DFT results

Ba3In2O5Se (space group P4/mmm); r2SCAN; binding energy of a hydrogen-like donor: 4.22 meV; orbital radius of a hydrogen-like donor: 55.3 Å; static permittivity that screens a point charge: 31.1
TmYBC2 (110) surface (space group I4mm, tetragonal); RPBE; barrier to splitting gaseous NH3 in RPBE: 0.00 eV; barrier to splitting adsorbed NH3 in RPBE: 0.50 eV; transition-state energy for splitting NH3 in RPBE: -0.08 eV; adsorption energy of whole NH3 in RPBE: -0.58 eV; energy of NH3's fragments side by side in RPBE: -1.50 eV
PdAs2O6 (space group P-31m, trigonal); HSE06; theoretical band gap: 3.46 eV
GaSb incorporating 20% AlSb and 10^19.87 beryllium atoms per cm³, grown at 700 °C with anion share 0.92 under a hydrogen pressure of 10^−3 bar and subsequently heat-treated at 350 °C; HSE (33% exact exchange) defect energies in mass action; log10 of the holes per cm³: 19.87; log10 of the solubility per cm³: 20.09; supersaturation: -0.106 eV
CoIrCl6 (space group F222), (001) surface, no spin; r²SCAN+rVV10; ionization energy: 7.17 eV
Ca3O(OH)4 (space group R-3m, rhombohedral); vdW-DF-cx; net moment: 0.00 μB/atom
GaN: the GaN(10−10) surface with 1 B and 2 O added, and 1 N removed, structure f4c559; our DFT code (PBEsol); energy from the start: -4.99 eV
Ba2ScInO5 (space group Ima2, orthorhombic); NEVPT2; energy of Cr³⁺'s ⁴T2 band: 1.67 eV; energy of Cr³⁺'s ⁴T1(F) band: 2.69 eV
LiTh2CCl2 (space group P-3m1, trigonal); the learned potential PET-MAD, at its own relaxed structure and not DFT's; volume in a learned potential, at its own relaxed structure: 19.98 Å³ per atom; formation energy in a learned potential, at its own relaxed structures: -1.450 eV per atom; energy above rivals in a learned potential, at its own relaxed structures: 27 meV per atom
TiCoNi2 (space group Ama2); r2SCAN; volume: 11.5 Å³/atom
AgPb3Se4 (space group I4/mcm), (110) surface; r²SCAN+rVV10; surface energy: 0.42 J/m2
MoS2:Nb ([Nb] = 10^19.4 cm⁻³, growth temperature 800 °C, anion share 0.7); VASP (PBEsol) (remark: an upper limit); log10 of the compensating charge per cm³: 12
RaBaPt2P2 (space group P21), (100) surface; r2SCAN; surface energy: 0.68 J/m2
TmRhSi3 (space group I4mm), partner: MgO(001); PBEsol; work of adhesion to MgO(001) by PBEsol: 0.94 J/m²
MgZnO2 (space group R-3m, rhombohedral); DD-r²SCANH with spin-orbit coupling; excess of the least direct gap over the band gap by DD-r2SCANH: 0.39 eV
LiPN2 (space group Pna21, orthorhombic); HSE06; theoretical least direct gap: 6.75 eV